Simulation summary

According to BLYP, PtCoNiSi6 (I4mm) has a density of states N(E) averaged over approximately EF ± 0.2 eV of 0.226 states/eV per atom.

According to LDA (VWN), Sc5N4P (C2/m) (-1.5% uniaxial strain along [010]) has a density of states N(E) averaged over approximately EF ± 0.2 eV of 0.086 states/eV per atom.